{"formula": "CaNiSb", "sg": "P-6m2, No. 187", "case": "nonmagnetic calculation", "xc": "r2SCAN", "density ρ [g/cm³]": 5.36, "cohesive energy per atom [eV per atom]": 3.80, "density of states at the Fermi level [per eV per atom]": 0.547}
{"formula": "chalcopyrite silver gallium selenide", "xc": "r2SCAN+rVV10", "magnetic moment per atom [Bohr magnetons per atom]": 0.0}
{"formula": "Ag2K2PdTe3", "sg": "P-4m2, No. 115", "xc": "r2SCAN", "formation energy [eV per atom]": -0.5}
{"formula": "Al4Co5Fe", "sg": "P4/mmm, No. 123", "case": "(1 1 0)-oriented surface", "xc": "r2SCAN", "surface formation energy [J m⁻²]": 2.3}
{"formula": "BaAg2GeS4", "sg": "I222", "xc": "r2SCAN+rVV10, harmonic", "lowest Γ-point optical phonon frequency (r2SCAN, negative if imaginary) [cm^-1]": 42, "highest Γ-point phonon frequency without LO-TO splitting (r2SCAN) [cm^-1]": 391, "softest cell-doubling zone-boundary phonon in r2SCAN (imaginary frequencies given as negative) [cm^-1]": 33, "max. imag. phonon freq. (r2SCAN, listed as negative, 0 if none) [cm^-1]": 0, "r²SCAN maximum phonon frequency ω_max [cm^-1]": 410, "average phonon frequency ⟨ω⟩ calculated with r2SCAN [cm^-1]": 173}
{"formula": "BaLi4Zn", "sg": "P-6m2, No. 187", "xc": "r2SCAN", "density ρ [g/cm³]": 2.47, "energy above the convex hull of competing phases [meV atom⁻¹]": 21, "cohesive energy per atom [eV per atom]": 1.69, "density of states at the Fermi level [per eV per atom]": 0.60}
{"formula": "Ca3O4Zn", "sg": "P6_3mc, No. 186", "xc": "r2SCAN", "density ρ [g/cm³]": 3.83, "energy above the convex hull of competing phases [meV atom⁻¹]": 74, "cohesive energy per atom [eV per atom]": 5.13}
{"formula": "orthorhombic perovskite lanthanum indate", "xc": "HSE06", "formation energy [eV per atom]": -2.6}